DFT results

Task: estimate the GGA-PBEsol result for silver aluminium telluride (space group Pm).
Answer: density of states within about 0.4 eV of the Fermi level 0.458 states/eV per atom

Q: What does rVV10 give for a neutral Sn vacancy in alpha-SnO (space group P4/nmm) (under -0.75% of biaxial strain in the (001) plane, 32-atom cell)?
A: The density of states within about 0.4 eV of the Fermi level is 0.117 states/eV per atom.

Task: estimate the GGA-PBE result for a neutral I vacancy in a sheet of YCI (24-atom cell).
Answer: density of states within about 0.4 eV of the Fermi level 0.282 states/eV per atom

Q: What does GGA-PBE give for C substituting for N (next to 3 Hf and 3 Zr) in HfZr3N4 (space group P-6m2) (1 in 16)?
A: The density of states within about 0.4 eV of the Fermi level is 0.270 states/eV per atom.

Task: estimate the vdW-DF2 result for NbMo3Se8 (space group Pmm2) (remark: doubtful).
Answer: density of states within about 0.4 eV of the Fermi level 0.275 states/eV per atom

Task: estimate the RPBE result for Zr3TaC4 (space group Pm-3m).
Answer: density of states within about 0.4 eV of the Fermi level 0.213 states/eV per atom

Task: estimate the GGA-PBE result for substitutional tantalum (Ta_Mo) in molybdenum (Ta doping level: 3.12%) (remark: doubtful: differences from other cells or methods may come from unequal k-meshes, smearings or other settings).
Answer: density of states within about 0.4 eV of the Fermi level 0.629 states/eV per atom

Task: estimate the GFN1-xTB (tight binding) result for Te substituting for Se (site 5 of 7) in Nb2Mo2SSe7 (space group P3m1) (1 in 21).
Answer: density of states within about 0.4 eV of the Fermi level 0.527 states/eV per atom

Task: estimate the optB88-vdW result for Pt substituting for Pd in Pd (space group Fm-3m) (1 in 27) (remark: doubtful).
Answer: density of states within about 0.4 eV of the Fermi level 1.559 states/eV per atom

Task: estimate the GFN1-xTB (tight binding) result for Sb substituting for S (site 1 of 4) in TaW3S8 (space group P-6m2) (4.17% Sb).
Answer: density of states within about 0.4 eV of the Fermi level 0.336 states/eV per atom

Q: What does GGA-PBE give for a neutral hydrogen interstitial (H_i) in Si2CGe (space group P3m1) (simulation box of 36 atoms)?
A: The density of states within about 0.4 eV of the Fermi level is 0.184 states/eV per atom.

Task: estimate the GGA-PBE result for manganese metal (space group P4_132).
Answer: density of states within about 0.4 eV of the Fermi level 1.415 states/eV per atom

Task: estimate the rev-vdW-DF2 result for IrPt4 (space group I4/m).
Answer: density of states within about 0.4 eV of the Fermi level 1.452 states/eV per atom

Q: What does vdW-DF give for TaW3S6Te2 (space group P3m1) (remark: doubtful)?
A: The density of states within about 0.4 eV of the Fermi level is 0.260 states/eV per atom.

Task: estimate the GGA-PBE result for a chlorine-on-selenium substitution (Cl_Se) in cubic palladium diselenide (Cl doping level: 12.5%).
Answer: density of states within about 0.4 eV of the Fermi level 0.545 states/eV per atom

Task: estimate the PBE+D3(BJ) result for niobium disulphide (space group P6_3/mmc) (remark: doubtful).
Answer: density of states within about 0.4 eV of the Fermi level 0.684 states/eV per atom